Computed values

## Te2As2Se (R-3m)
HSE06+D3 results
volume: 26.0 Å³/atom

## S₅TeZn₆ (Cm), -1% uniaxial strain along [010]
DFT-HSE06 results
calculated smallest direct gap: 1.730 eV
energy relative to the unstrained cell: 0.598 meV/atom
uniaxial stress, positive in tension: -0.903 GPa